DFT results

At the HSE level, nitrogen substituting for oxygen near the interface of amorphous Al2O3 on amorphous InGaZnO4 (1.4 Å into the amorphous Al2O3 from interface 2, at a site bonded to 3 Al) (remark: one site in one model; includes a wider rearrangement of the stack; not converged with the cell's size; an unsure charge correction; this method missed its lab check) shows an Et − Ev (+5/+4), a-InGaZnO4 of 1.34 eV, a trap depth below the conduction band of amorphous InGaZnO4, +5/+4 transition of 1.29 eV, an Et − Ev (+5/+4), a-Al2O3 of 1.15 eV, a trap depth below the conduction band of amorphous Al2O3, +5/+4 transition of 4.28 eV, an Et − Ev (+4/0), a-InGaZnO4 of 1.74 eV and a trap depth below the conduction band of amorphous InGaZnO4, +4/0 transition of 0.89 eV.